Relaxed structures from a DFT study of these cases:
- an O vacancy with added H near the interface of amorphous HfO2 on amorphous In2O3
- an O vacancy near the interface of amorphous HfO2 on amorphous In2O3

They can include metastable forms and reference structures, such as a clean host or a free molecule. Learned potentials proposed many of the starting structures, and made any amorphous part.

A periodic cell (Hf40In52O157, charge +2), relaxed in r2SCAN:
249
Lattice="11 0 0 0 11 0 0 0 26.2338" pbc="T T T"
O 7.742 3.699 0.001
O 9.476 7.108 0.22
Hf 7.668 8.1 0.19
Hf 5.7 5.328 0.337
O 5.778 9.413 0.281
O 0.021 4.547 0.377
In 1.856 5.653 0.417
O 3.978 6.306 0.458
In 9.795 0.243 0.648
O 0.992 0.763 0.629
O 7.661 0.914 0.772
O 2.701 3.639 1.025
O 2.757 9.582 1.141
In 4.274 8.165 1.333
In 5.673 0.288 1.436
In 0.724 2.902 1.463
O 3.723 1.211 1.645
O 6.548 7.05 1.574
O 8.622 9.344 1.603
O 9.847 1.999 1.942
In 10.714 8.259 1.858
O 1.515 7.132 1.969
In 7.853 2.851 2.094
O 5.595 4.519 2.143
In 2.061 0.101 2.477
O 6.049 1.951 2.691
In 4.16 3.022 2.73
O 0.92 4.669 2.93
O 0.198 10.066 3.046
O 8.163 4.677 3.19
O 1.294 1.908 3.336
O 4.303 7.401 3.341
In 7.515 9.242 3.315
O 5.603 10.133 3.264
In 6.306 6.011 3.469
In 10.102 5.329 3.633
In 2.341 6.375 3.71
O 9.989 7.432 3.683
In 10.225 1.476 4.004
O 8.195 2.002 4.13
O 3.465 4.501 4.154
O 7.109 7.632 4.447
O 2.658 10.547 4.53
In 6.304 0.935 4.644
O 4.304 2.008 4.69
In 1.562 3.565 4.671
In 4.239 9.023 4.795
O 10.378 3.443 4.934
O 7.923 10.445 4.941
In 0.774 9.553 5.025
O 2.248 8.005 5.16
In 8.116 3.73 5.362
O 6.312 5.086 5.424
O 1.263 5.585 5.523
In 8.889 7.571 5.58
O 10.723 0.46 5.73
O 9.18 5.55 5.695
In 4.748 3.72 5.849
O 5.082 10.682 6.132
In 3.199 0.86 6.174
O 6.656 2.457 6.252
O 1.84 2.567 6.469
O 10.348 8.862 6.457
O 4.585 7.936 6.626
In 9 10.547 6.691
In 10.764 4.861 6.879
In 2.605 6.732 6.902
O 4.115 5.219 7.221
In 5.964 6.371 7.216
O 7.577 7.937 7.158
O 4.205 2.345 7.515
In 0.337 1.631 7.605
O 9.815 3.158 7.714
O 1.894 10.933 7.676
In 5.703 9.425 7.833
In 6.05 1.489 7.998
O 1.501 5.03 8.129
O 7.416 10.84 8.071
O 10.125 0.128 8.435
O 1.578 7.721 8.412
O 9.836 6.016 8.506
In 2.953 3.659 8.552
O 7.211 5.216 8.637
In 0.459 9.427 8.582
In 8.216 7.278 9.073
O 5.959 7.765 9.083
O 4.74 10.989 9.054
O 1.539 2.188 9.427
In 9.054 4.024 9.478
In 0.643 6.223 9.582
In 2.743 0.402 9.667
O 9.675 8.815 9.65
O 6.541 2.365 9.795
In 8.657 10.928 10.015
O 4.068 4.35 10.109
In 6.097 4.417 10.238
O 1.437 9.985 10.456
O 10.745 4.604 10.608
O 9.443 1.949 10.674
O 6.768 10.128 10.861
In 5.586 0.877 11.013
In 5.753 8.078 11.125
In 0.451 2.724 11.224
O 7.962 7.409 11.186
O 3.659 7.469 11.214
O 7.961 4.363 11.334
O 3.602 1.164 11.454
O 0.652 7.099 11.46
O 5.815 5.951 11.704
In 9.816 8.279 11.747
In 3.742 5.45 11.912
In 2.093 8.613 11.872
O 1.994 4.235 12.046
O 9.15 10.299 12.022
In 8.397 2.668 12.482
O 6.849 1.277 12.598
In 0.248 5.41 12.806
In 7.683 5.978 12.774
O 1.005 1.473 12.923
O 4.706 3.698 13.049
In 3.031 2.489 13.059
O 10.335 3.585 13.068
O 5.921 8.804 13.117
In 7.317 10.338 13.223
O 9.572 6.819 13.333
O 0.292 9.026 13.334
In 10.457 10.95 13.455
O 3.204 9.023 13.581
O 3.916 6.088 14.041
O 9.276 1.567 14.146
O 7.386 3.752 14.247
O 6.454 6.35 14.492
O 3.652 1.167 14.635
O 1.644 3.842 14.615
Hf 4.748 8.01 14.575
In 2.33 10.515 14.649
Hf 5.477 4.436 14.727
O 0.809 6.414 14.652
O 8.871 9.431 14.704
Hf 0.168 2.608 14.784
Hf 10.477 7.958 15.079
O 0.528 0.414 15.243
O 6.91 0.401 15.211
Hf 2.481 5.615 15.492
Hf 8.029 2.353 15.689
O 9.816 3.699 15.805
O 3.763 3.981 15.826
O 6.273 8.591 15.825
O 1.235 8.761 15.873
O 9.04 6.573 15.991
O 3.934 9.891 16.016
Hf 5.012 0.727 16.151
O 3.551 7.249 16.241
O 5.998 2.656 16.273
Hf 7.124 6.919 16.485
Hf 8.033 10.122 16.518
O 9.083 0.882 16.712
O 5.825 5.37 16.669
O 0.964 2.207 16.845
O 10.076 9.504 17.035
Hf 2.65 8.782 17.187
Hf 0.003 0.446 17.315
Hf 2.719 3.118 17.351
Hf 9.521 4.98 17.356
O 1.912 5.062 17.401
O 8.152 3.321 17.548
O 3.663 1.23 17.606
O 6.16 10.735 17.573
O 7.847 8.413 17.772
Hf 6.332 4.03 17.991
O 10.687 6.788 17.982
O 1.651 10.478 18.096
O 7.726 5.686 18.291
O 4.417 3.593 18.425
O 10.772 4.314 18.752
O 2.293 7.708 18.833
Hf 9.84 8.495 18.859
O 8.315 10.395 18.929
O 10.536 1.361 19.138
O 5.742 7.545 19.06
Hf 6.423 9.485 19.073
Hf 1.175 5.943 19.211
Hf 3.017 0.291 19.416
O 4.187 9.659 19.366
O 2.203 2.75 19.489
O 3.184 5.601 19.87
O 6.143 4.376 20.108
O 8.712 7.459 20.072
Hf 0.248 2.976 20.197
Hf 3.882 7.459 20.207
O 10.488 9.899 20.215
Hf 9.059 0.585 20.348
Hf 7.036 6.362 20.27
O 4.325 1.467 20.405
Hf 4.09 3.587 20.395
O 0.244 7.456 20.463
O 7.26 1.699 20.68
O 0.44 4.89 21.079
O 6.694 10.051 21.06
O 8.489 5.106 21.197
O 1.928 10.847 21.165
O 9.568 2.503 21.307
O 5.375 6.79 21.405
Hf 0.828 9.1 21.617
Hf 5.744 0.783 21.767
Hf 7.455 3.482 21.788
Hf 9.813 6.563 21.826
O 2.695 8.026 21.775
O 3.105 4.32 22.003
O 1.045 2.405 22.083
O 5.361 2.811 22.235
O 7.735 7.476 22.177
O 9.166 0.092 22.305
O 9.969 8.538 22.59
O 4.179 10.982 22.767
Hf 7.95 9.482 22.867
Hf 2.313 0.983 23.001
Hf 1.252 4.409 23.002
O 0.682 6.494 23.033
O 6.412 4.834 23.057
Hf 10.108 1.77 23.306
Hf 6.244 6.827 23.377
O 8.112 2.745 23.509
O 6.74 0.309 23.585
Hf 4.403 4.263 23.573
O 6.075 8.847 23.666
O 1.171 9.072 23.689
O 4.356 6.34 23.753
Hf 2.531 7.297 23.831
O 0.641 0.558 23.918
O 2.952 2.697 23.945
O 9.353 6.255 23.906
O 10.647 3.645 23.962
O 2.383 5.198 24.487
Hf 10.424 7.9 24.628
Hf 4.929 10.265 24.573
O 8.531 8.993 24.751
O 3.493 8.81 24.871
O 3.032 0.315 24.953
O 9.254 1.148 25.058
Hf 7.334 1.81 25.158
O 6.824 6.536 25.331
In 9.396 4.782 25.381
O 5.012 3.791 25.457
O 1.267 7.431 25.515
O 5.409 1.07 25.626
Hf 1.739 9.921 25.622
In 3.497 2.169 25.943
O 10.799 9.454 26.215

A periodic cell (HHf40In52O157, charge +3), relaxed in r2SCAN:
250
Lattice="11 0 0 0 11 0 0 0 26.2338" pbc="T T T"
O 7.742 3.697 0.012
O 9.475 7.112 0.238
Hf 7.666 8.106 0.221
O 5.77 9.414 0.287
O 0.018 4.54 0.378
Hf 5.697 5.33 0.352
In 1.852 5.646 0.436
O 3.975 6.306 0.458
O 0.99 0.761 0.626
In 9.785 0.24 0.666
O 7.657 0.909 0.778
O 2.698 3.642 1.022
O 2.758 9.594 1.146
In 4.261 8.164 1.342
In 5.666 0.288 1.446
In 0.722 2.898 1.466
O 3.72 1.218 1.645
O 6.538 7.051 1.582
O 8.621 9.349 1.62
O 9.847 1.996 1.948
In 10.723 8.261 1.873
O 1.529 7.141 1.973
In 7.853 2.852 2.105
O 5.593 4.516 2.151
In 2.065 0.106 2.488
O 6.05 1.95 2.696
In 4.16 3.02 2.737
O 0.924 4.67 2.926
O 0.198 10.073 3.049
O 8.163 4.679 3.193
O 1.294 1.91 3.338
O 4.304 7.396 3.345
In 7.51 9.251 3.332
O 5.597 10.134 3.272
In 6.297 6.015 3.476
In 10.105 5.324 3.634
In 2.341 6.373 3.715
O 10.009 7.428 3.694
In 10.226 1.474 4.011
O 8.197 2.004 4.135
O 3.467 4.499 4.158
O 7.121 7.628 4.447
O 2.66 10.546 4.532
In 6.304 0.939 4.649
O 4.303 2.005 4.694
In 1.568 3.562 4.672
In 4.235 9.021 4.793
O 10.386 3.443 4.938
In 0.775 9.551 5.026
O 7.92 10.453 4.952
O 2.247 8.004 5.16
In 8.108 3.734 5.358
O 6.307 5.084 5.423
O 1.263 5.582 5.521
In 8.9 7.566 5.578
O 10.727 0.454 5.732
O 9.178 5.544 5.7
In 4.747 3.715 5.856
O 5.087 10.685 6.139
In 3.201 0.855 6.176
O 6.655 2.459 6.254
O 1.845 2.562 6.474
O 10.353 8.859 6.464
O 4.586 7.93 6.614
In 9.003 10.544 6.697
In 10.762 4.832 6.867
In 2.608 6.725 6.894
O 7.582 7.931 7.149
O 4.116 5.213 7.229
In 5.963 6.368 7.204
O 4.212 2.332 7.522
In 0.347 1.614 7.603
O 9.82 3.134 7.719
O 1.905 10.92 7.674
In 5.711 9.421 7.813
In 6.059 1.479 7.994
O 1.501 5 8.112
O 7.421 10.831 8.081
O 10.133 0.12 8.437
O 1.575 7.701 8.406
O 9.828 5.982 8.516
In 2.956 3.643 8.551
O 7.211 5.208 8.629
In 0.462 9.414 8.561
In 8.211 7.26 9.056
O 5.958 7.769 9.063
O 4.752 10.98 9.071
O 1.557 2.154 9.443
In 9.059 3.998 9.476
In 0.644 6.185 9.554
O 9.662 8.818 9.631
In 2.76 0.374 9.671
O 6.559 2.356 9.791
In 8.673 10.908 10.024
O 4.069 4.317 10.119
In 6.099 4.403 10.221
O 1.424 9.98 10.441
O 10.774 4.532 10.597
O 9.454 1.91 10.679
O 6.774 10.138 10.879
In 5.591 0.889 11.009
In 5.754 8.112 11.092
In 0.466 2.618 11.229
O 7.95 7.417 11.168
O 3.66 7.503 11.191
O 7.966 4.332 11.338
O 0.631 7.061 11.417
O 3.606 1.139 11.501
O 5.814 5.984 11.635
In 9.8 8.271 11.703
In 2.048 8.582 11.837
In 3.753 5.498 11.876
O 2.021 4.231 12.016
O 9.141 10.298 12.068
In 8.425 2.63 12.485
O 6.833 1.294 12.62
In 0.226 5.33 12.698
In 7.636 5.96 12.731
O 1.134 1.341 13.011
In 3.088 2.616 13.015
O 10.416 3.458 13.037
O 4.772 3.8 13.021
O 5.9 8.82 13.106
In 7.292 10.352 13.216
O 9.542 6.721 13.262
O 0.225 8.923 13.276
O 3.132 9.071 13.542
In 10.373 10.802 13.65
O 3.859 6.15 14.004
O 9.303 1.535 14.174
O 7.416 3.736 14.258
In 2.432 10.838 14.268
O 6.437 6.336 14.475
Hf 4.712 8.033 14.526
O 3.813 1.34 14.596
O 1.708 3.761 14.614
O 0.774 6.266 14.551
Hf 5.515 4.426 14.749
Hf 0.208 2.554 14.813
O 8.88 9.399 14.764
Hf 10.416 7.769 14.944
O 6.939 0.406 15.243
O 0.614 0.347 15.296
Hf 2.47 5.605 15.455
Hf 8.054 2.358 15.696
O 9.848 3.685 15.799
O 3.785 4.035 15.839
O 6.194 8.572 15.831
O 1.053 8.542 15.851
O 3.842 9.986 15.853
O 9.011 6.532 15.976
Hf 5.032 0.754 16.162
O 3.531 7.266 16.234
O 6.014 2.668 16.29
Hf 7.096 6.936 16.486
Hf 8.06 10.154 16.573
O 9.123 0.908 16.728
O 5.836 5.379 16.683
O 0.987 2.208 16.864
Hf 2.566 8.856 16.909
O 10.078 9.592 17.163
Hf 0.029 0.44 17.358
Hf 2.726 3.146 17.358
Hf 9.511 4.965 17.356
O 1.886 5.083 17.381
O 3.66 1.227 17.624
O 8.163 3.327 17.555
O 6.125 10.702 17.579
O 7.852 8.417 17.77
Hf 6.347 4.046 18.015
O 10.646 6.758 18.034
O 1.676 10.4 18.129
O 7.73 5.693 18.311
O 4.428 3.609 18.43
O 10.766 4.284 18.748
O 2.246 7.829 18.762
Hf 9.823 8.494 18.881
O 8.276 10.428 18.938
O 5.761 7.546 19.087
H 1.673 8.509 19.145
Hf 6.426 9.486 19.104
O 10.556 1.337 19.176
Hf 1.121 5.877 19.217
Hf 3.057 0.255 19.43
O 2.201 2.867 19.483
O 4.244 9.667 19.514
O 3.148 5.713 19.819
O 6.138 4.391 20.124
O 8.713 7.46 20.107
Hf 0.244 2.961 20.214
Hf 7.045 6.361 20.3
Hf 3.931 7.488 20.277
O 10.457 9.895 20.253
Hf 9.042 0.586 20.377
O 4.28 1.494 20.437
Hf 4.086 3.59 20.4
O 0.295 7.497 20.446
O 7.245 1.712 20.688
O 0.415 4.902 21.067
O 6.729 10.066 21.087
O 8.497 5.106 21.216
O 1.917 10.849 21.156
O 9.562 2.498 21.322
O 5.367 6.805 21.434
Hf 0.8 9.133 21.681
Hf 5.742 0.789 21.789
Hf 7.451 3.487 21.807
Hf 9.822 6.563 21.848
O 2.683 8.068 21.781
O 3.118 4.383 21.979
O 1.068 2.425 22.068
O 5.358 2.817 22.247
O 7.727 7.475 22.2
O 9.164 0.097 22.331
O 9.959 8.534 22.613
O 4.175 10.978 22.769
Hf 7.945 9.487 22.886
Hf 2.327 1.002 22.993
Hf 1.264 4.42 23.001
O 6.405 4.853 23.05
O 0.696 6.497 23.014
Hf 10.104 1.776 23.325
Hf 6.256 6.836 23.424
O 8.111 2.761 23.528
O 6.732 0.322 23.591
Hf 4.401 4.285 23.575
O 6.065 8.859 23.674
O 1.152 9.071 23.732
O 4.36 6.364 23.77
O 0.647 0.56 23.89
O 2.951 2.721 23.926
O 9.363 6.253 23.913
Hf 2.523 7.304 23.855
O 10.659 3.653 23.956
O 2.392 5.201 24.483
Hf 4.922 10.27 24.59
Hf 10.415 7.905 24.662
O 8.519 8.993 24.772
O 3.028 0.341 24.949
O 3.478 8.828 24.885
O 9.258 1.157 25.07
Hf 7.331 1.818 25.177
In 9.395 4.777 25.387
O 6.842 6.529 25.352
O 5.017 3.799 25.451
O 1.254 7.4 25.523
O 5.406 1.076 25.634
Hf 1.734 9.955 25.641
In 3.503 2.187 25.94
O 10.798 9.455 26.228

A periodic cell (HHf40In52O157, charge +3), relaxed in r2SCAN:
250
Lattice="11 0 0 0 11 0 0 0 26.2338" pbc="T T T"
O 7.695 3.733 0.037
O 10.822 9.495 0.003
Hf 7.669 8.102 0.248
Hf 5.755 5.328 0.339
O 5.754 9.397 0.307
O 10.997 4.539 0.423
In 1.868 5.617 0.429
O 4.007 6.289 0.423
O 9.505 7.211 0.355
O 0.986 0.802 0.624
In 9.751 0.256 0.66
O 7.626 0.964 0.714
O 2.705 3.639 1.02
O 2.726 9.636 1.116
In 4.154 8.153 1.281
In 5.672 0.299 1.431
In 0.726 2.885 1.458
O 3.728 1.232 1.633
O 6.605 6.985 1.564
O 8.586 9.439 1.613
O 1.599 7.169 1.947
In 10.765 8.287 1.884
O 9.832 2 1.95
In 7.838 2.866 2.083
O 5.594 4.519 2.149
In 2.064 0.134 2.471
O 6.052 1.954 2.696
In 4.165 3.035 2.724
O 0.939 4.7 2.922
O 0.206 10.092 3.049
O 8.166 4.688 3.198
O 1.29 1.93 3.345
O 4.322 7.426 3.307
In 7.509 9.3 3.333
O 5.596 10.182 3.296
In 6.286 6.04 3.461
In 10.107 5.345 3.604
In 2.355 6.388 3.703
O 10.056 7.45 3.703
In 10.221 1.502 4.012
O 8.196 2.023 4.132
O 3.473 4.523 4.15
O 7.142 7.652 4.416
O 2.663 10.576 4.528
In 6.302 0.97 4.642
O 4.293 2.035 4.688
In 1.573 3.591 4.664
In 4.241 9.053 4.758
O 10.391 3.473 4.94
In 0.78 9.574 5.02
O 7.915 10.479 4.97
O 2.257 8.031 5.133
In 8.1 3.772 5.324
O 6.304 5.124 5.412
O 1.267 5.611 5.512
In 8.909 7.597 5.557
O 10.733 0.484 5.733
O 9.174 5.575 5.694
In 4.751 3.748 5.838
In 3.198 0.887 6.167
O 6.653 2.502 6.242
O 5.089 10.739 6.153
O 1.845 2.611 6.489
O 10.356 8.892 6.465
O 4.592 7.97 6.586
In 9.004 10.578 6.7
In 10.754 4.855 6.845
In 2.607 6.761 6.867
O 7.58 7.961 7.126
O 4.108 5.251 7.203
In 5.959 6.401 7.187
O 4.215 2.363 7.511
In 0.343 1.647 7.602
O 9.825 3.165 7.733
O 1.905 10.967 7.676
In 5.703 9.459 7.792
In 6.058 1.502 7.967
O 1.484 5.039 8.09
O 7.418 10.858 8.089
O 10.124 0.166 8.438
O 1.574 7.747 8.374
In 2.929 3.666 8.498
O 9.812 6.007 8.529
In 0.464 9.461 8.538
O 7.199 5.25 8.636
In 8.202 7.309 9.028
O 5.949 7.818 9.048
O 4.738 0.021 9.081
O 1.553 2.187 9.465
In 9.057 4.033 9.474
In 0.643 6.23 9.519
O 9.662 8.874 9.617
In 2.755 0.417 9.685
O 6.557 2.394 9.765
In 8.67 10.933 10.034
O 4.03 4.385 10.054
In 6.067 4.417 10.201
O 1.386 10.045 10.428
O 10.805 4.529 10.584
O 9.449 1.911 10.721
O 6.758 10.189 10.877
In 5.575 0.948 10.985
O 7.946 7.527 11.127
In 5.707 8.175 11.071
O 3.619 7.586 11.153
In 0.462 2.599 11.264
O 7.963 4.338 11.336
O 0.638 7.108 11.368
O 3.607 1.165 11.549
O 5.799 6.032 11.575
In 9.828 8.327 11.678
In 3.717 5.569 11.785
In 2.016 8.665 11.834
O 2.036 4.294 12.118
O 9.095 10.302 12.13
In 8.41 2.633 12.516
O 6.775 1.335 12.628
In 0.202 5.347 12.61
In 7.676 6.051 12.583
O 4.793 3.815 12.851
O 1.217 1.424 13.08
In 3.103 2.658 13.057
O 10.435 3.47 13.068
O 5.813 8.865 13.092
O 9.568 6.717 13.185
In 7.207 10.38 13.17
O 0.226 8.919 13.28
O 3.094 9.265 13.494
In 10.258 10.701 13.804
O 3.903 6.295 13.895
O 9.283 1.524 14.177
O 7.373 3.612 14.292
O 0.825 6.219 14.446
O 6.61 6.38 14.357
In 2.375 10.931 14.38
Hf 5.615 4.603 14.498
Hf 4.564 8.198 14.555
Hf 0.144 2.532 14.841
O 1.78 3.646 14.815
Hf 10.391 7.655 14.926
O 8.96 9.281 14.889
O 3.621 1.53 15.005
O 6.975 0.291 15.238
O 0.544 0.341 15.335
Hf 2.537 5.655 15.319
O 3.961 4.196 15.558
Hf 8.017 2.312 15.771
O 6.094 8.534 15.794
O 9.822 3.655 15.861
O 9.029 6.427 15.95
O 3.745 9.907 15.884
O 0.942 8.402 15.958
O 3.444 7.258 16.208
Hf 5.135 0.497 16.294
Hf 7.088 6.932 16.407
O 6.038 2.392 16.519
O 5.993 5.254 16.512
O 9.17 0.904 16.714
Hf 2.979 2.822 16.709
Hf 8.124 10.139 16.655
O 1.053 2.208 16.863
Hf 2.404 8.769 17.094
H 1.065 4.386 17.243
O 1.863 4.944 17.259
Hf 9.419 4.944 17.433
O 10.157 9.64 17.359
Hf 0.064 0.463 17.456
O 8.13 3.296 17.623
O 7.929 8.354 17.61
O 6.179 10.502 17.642
O 3.795 1.136 17.68
Hf 6.265 3.979 17.977
O 4.24 3.66 18.132
O 10.482 6.715 18.129
O 1.76 10.509 18.138
O 7.666 5.677 18.337
O 10.847 4.264 18.709
O 2.137 7.768 18.819
O 5.618 7.425 18.916
O 8.278 10.41 18.906
Hf 9.702 8.48 18.954
O 10.458 1.325 19.202
Hf 6.501 9.289 19.236
Hf 1.016 5.985 19.333
Hf 3.088 0.336 19.521
O 2.168 2.504 19.561
O 4.304 9.672 19.636
O 3.047 5.63 19.797
O 5.949 4.313 20.044
O 8.054 7.954 19.984
Hf 3.825 3.667 20.091
Hf 3.821 7.545 20.131
Hf 0.264 2.91 20.213
Hf 6.943 6.316 20.308
O 10.409 9.855 20.32
Hf 8.976 0.535 20.419
O 10.977 7.382 20.536
O 4.36 1.599 20.553
O 7.261 1.748 20.697
O 0.509 4.81 21.078
O 8.541 5.127 21.084
O 6.902 10.141 21.138
O 1.929 10.797 21.203
O 9.58 2.476 21.362
O 5.371 7.085 21.357
O 2.586 7.97 21.727
Hf 0.786 9.071 21.674
Hf 5.788 0.797 21.835
Hf 7.539 3.457 21.827
O 3.244 4.226 21.941
O 1.059 2.335 22.094
Hf 9.825 6.433 22.087
O 7.851 7.336 22.296
O 9.236 0.08 22.386
O 6.383 4.954 22.737
O 9.988 8.457 22.708
O 5.737 2.595 22.767
O 4.226 10.942 22.778
Hf 8.02 9.46 22.909
Hf 2.375 0.955 22.989
Hf 1.389 4.321 23.017
O 0.747 6.383 23.015
Hf 10.19 1.741 23.335
Hf 6.195 6.899 23.373
Hf 4.525 4.202 23.504
O 8.285 2.955 23.607
O 6.091 8.88 23.615
O 6.85 0.255 23.662
O 4.337 6.297 23.66
O 1.172 9.035 23.725
O 2.97 2.708 23.902
Hf 2.519 7.254 23.853
O 0.717 0.518 23.962
O 10.807 3.594 23.999
O 9.456 6.177 24.09
O 2.419 5.168 24.515
Hf 4.95 10.249 24.608
Hf 10.423 7.909 24.779
O 8.531 8.988 24.815
O 3.079 0.339 24.945
O 3.496 8.803 24.879
O 9.277 1.201 25.071
Hf 7.306 1.81 25.083
O 6.813 6.568 25.291
O 5.048 3.819 25.423
In 9.423 4.546 25.355
O 1.266 7.371 25.535
O 5.399 1.077 25.617
Hf 1.729 10 25.586
In 3.53 2.209 25.921

A periodic cell (HHf40In52O157, charge +3), relaxed in r2SCAN:
250
Lattice="11 0 0 0 11 0 0 0 26.2338" pbc="T T T"
O 7.74 3.693 0.002
O 9.454 7.113 0.224
Hf 7.64 8.089 0.21
Hf 5.699 5.339 0.338
O 5.742 9.394 0.295
O 10.976 4.524 0.423
O 3.962 6.309 0.409
In 1.824 5.601 0.506
O 0.981 0.779 0.602
In 9.756 0.227 0.67
O 7.645 0.906 0.771
O 2.687 3.624 1.033
O 2.716 9.631 1.117
In 4.161 8.16 1.318
In 5.661 0.283 1.452
In 0.706 2.868 1.459
O 3.716 1.216 1.642
O 6.566 6.997 1.553
O 8.609 9.347 1.601
In 10.737 8.262 1.868
O 9.83 1.972 1.954
O 1.581 7.175 1.977
In 7.848 2.857 2.105
O 5.573 4.524 2.136
In 2.056 0.114 2.489
O 6.048 1.954 2.69
In 4.16 3.021 2.739
O 0.944 4.699 2.912
O 0.196 10.072 3.044
O 8.16 4.683 3.183
O 1.282 1.915 3.331
O 4.309 7.418 3.324
In 7.519 9.267 3.327
O 5.606 10.152 3.284
In 6.307 6.011 3.466
In 10.104 5.319 3.618
In 2.35 6.385 3.736
O 10.019 7.422 3.676
In 10.212 1.478 4.02
O 8.188 2.022 4.143
O 3.472 4.506 4.158
O 7.13 7.633 4.425
O 2.659 10.555 4.527
In 6.303 0.948 4.655
O 4.303 2.013 4.692
In 1.567 3.573 4.664
In 4.245 9.033 4.794
O 10.39 3.455 4.91
O 7.935 10.468 4.943
In 0.778 9.561 5.03
O 2.257 8.017 5.169
In 8.113 3.742 5.377
O 6.312 5.093 5.42
O 1.274 5.59 5.526
In 8.9 7.568 5.571
O 10.724 0.459 5.733
O 9.187 5.55 5.689
In 4.748 3.725 5.856
O 5.084 10.691 6.137
In 3.198 0.865 6.177
O 6.651 2.469 6.262
O 1.837 2.569 6.461
O 10.351 8.86 6.453
O 4.593 7.939 6.618
In 9.001 10.539 6.7
In 10.772 4.862 6.873
In 2.615 6.738 6.909
O 7.584 7.938 7.146
O 4.121 5.224 7.227
In 5.969 6.376 7.211
O 4.203 2.345 7.517
In 0.338 1.631 7.601
O 9.813 3.159 7.698
O 1.895 10.931 7.672
In 5.701 9.429 7.832
In 6.048 1.49 8.002
O 1.506 5.028 8.124
O 7.415 10.839 8.076
O 10.127 0.13 8.435
O 1.582 7.723 8.413
O 9.838 6.009 8.505
In 2.953 3.657 8.554
O 7.216 5.215 8.63
In 0.462 9.429 8.578
In 8.216 7.276 9.061
O 5.963 7.767 9.076
O 4.741 10.99 9.059
O 1.541 2.182 9.425
In 9.059 4.022 9.47
In 0.646 6.218 9.571
O 9.669 8.82 9.635
In 2.745 0.397 9.665
O 6.548 2.363 9.798
In 8.654 10.929 10.012
O 4.074 4.34 10.109
In 6.103 4.416 10.229
O 1.434 9.986 10.454
O 10.757 4.587 10.602
O 9.444 1.944 10.67
O 6.761 10.132 10.871
In 5.582 0.885 11.015
In 5.755 8.085 11.117
In 0.454 2.695 11.22
O 7.961 7.411 11.176
O 3.662 7.474 11.219
O 7.968 4.361 11.332
O 0.649 7.094 11.443
O 3.597 1.158 11.463
O 5.815 5.955 11.691
In 9.814 8.282 11.719
In 3.745 5.451 11.897
In 2.087 8.609 11.865
O 2.002 4.224 12.04
O 9.142 10.3 12.024
In 8.4 2.661 12.475
O 6.841 1.284 12.608
In 0.242 5.388 12.756
In 7.672 5.978 12.759
O 1.018 1.441 12.935
O 4.72 3.705 13.045
In 3.039 2.505 13.051
O 10.349 3.559 13.061
O 5.926 8.798 13.121
In 7.309 10.342 13.212
O 9.565 6.802 13.309
O 0.274 9.007 13.298
In 10.447 10.929 13.473
O 3.195 9.028 13.583
O 3.919 6.082 14.028
O 9.274 1.557 14.147
O 7.39 3.751 14.25
O 6.456 6.35 14.497
O 3.682 1.196 14.638
O 1.671 3.804 14.613
O 0.803 6.368 14.608
Hf 4.748 7.997 14.561
In 2.347 10.57 14.595
Hf 5.482 4.435 14.725
O 8.872 9.419 14.719
Hf 0.173 2.595 14.779
Hf 10.452 7.901 15.008
O 6.908 0.395 15.221
O 0.537 0.406 15.253
Hf 2.48 5.6 15.463
Hf 8.029 2.355 15.681
O 9.824 3.695 15.799
O 3.775 3.99 15.835
O 6.243 8.581 15.849
O 1.164 8.715 15.835
O 9.037 6.566 15.995
O 3.88 9.918 16.03
Hf 5.013 0.729 16.158
O 3.533 7.248 16.215
O 6.002 2.649 16.288
Hf 7.114 6.92 16.495
Hf 8.048 10.131 16.52
O 9.085 0.893 16.712
O 5.833 5.367 16.679
O 0.971 2.211 16.854
Hf 2.58 8.769 17.116
O 10.074 9.549 17.084
Hf 0.001 0.46 17.326
Hf 9.52 4.971 17.347
Hf 2.719 3.126 17.354
O 1.914 5.076 17.39
O 8.16 3.327 17.545
O 3.663 1.229 17.638
O 6.153 10.726 17.581
O 7.868 8.412 17.786
Hf 6.339 4.027 17.998
O 10.692 6.801 18.007
O 1.64 10.457 18.109
O 7.737 5.685 18.308
O 4.425 3.586 18.432
O 10.778 4.32 18.741
O 2.322 7.707 18.8
Hf 9.841 8.502 18.852
O 8.299 10.415 18.932
O 5.758 7.513 18.997
Hf 6.444 9.486 19.069
O 10.522 1.358 19.156
Hf 1.184 5.943 19.186
Hf 3.029 0.253 19.402
O 4.238 9.658 19.431
O 2.187 2.827 19.485
O 3.194 5.612 19.872
O 6.147 4.372 20.121
Hf 3.97 7.438 20.067
O 8.767 7.431 20.102
Hf 0.232 2.982 20.193
O 10.437 9.908 20.249
Hf 7.08 6.342 20.286
Hf 9.028 0.596 20.366
Hf 4.078 3.58 20.394
O 4.239 1.469 20.476
O 0.331 7.498 20.488
O 7.224 1.684 20.686
O 0.378 4.897 21.087
O 6.714 10.041 21.068
O 8.498 5.094 21.219
O 1.903 10.834 21.155
O 9.546 2.498 21.318
O 5.393 6.836 21.367
Hf 0.729 9.143 21.635
Hf 5.721 0.758 21.781
Hf 7.446 3.468 21.798
Hf 9.866 6.528 21.826
O 2.884 8.269 21.792
O 3.107 4.323 21.998
O 1.043 2.406 22.068
H 3.384 9.074 22.053
O 7.745 7.451 22.21
O 9.158 0.084 22.323
O 5.369 2.779 22.269
O 9.963 8.524 22.61
O 4.147 10.848 22.728
O 0.847 6.51 22.924
Hf 7.936 9.468 22.869
Hf 2.326 0.991 22.965
Hf 1.274 4.398 23.005
O 6.394 4.846 23.027
Hf 10.103 1.77 23.317
Hf 6.202 6.837 23.363
O 8.116 2.752 23.524
O 6.705 0.311 23.584
Hf 4.411 4.246 23.572
O 4.313 6.325 23.715
O 6.052 8.85 23.663
O 1.163 9.034 23.735
O 0.661 0.533 23.887
O 2.957 2.694 23.923
O 9.49 6.231 23.895
O 10.669 3.629 23.975
Hf 2.484 7.233 23.986
O 2.362 5.147 24.543
Hf 4.924 10.254 24.612
Hf 10.394 7.938 24.672
O 8.51 8.995 24.761
O 3.052 0.347 24.916
O 3.46 8.821 24.914
O 9.252 1.138 25.061
Hf 7.327 1.814 25.172
O 6.825 6.532 25.298
In 9.398 4.772 25.386
O 5.022 3.784 25.451
O 5.406 1.063 25.636
O 1.189 7.325 25.562
Hf 1.709 10.015 25.602
In 3.506 2.186 25.94
O 10.795 9.462 26.225
